Computed values

formula	space group	system	functional	result
Nb₂CrMn	No. 225	+2% uniaxial strain parallel to [001]	LDA	electronic density of states near the Fermi level (within about 0.2 eV) 0.796 states/eV per atom; mean Fermi velocity ⟨vF⟩ 4.015 10⁵ m/s; E_strain 6.101 meV atom⁻¹; uniaxial stress (tension positive) 7.093 GPa
Sc2HfPt3	Immm	-	r2SCAN	average volume per atom 19 Å3/atom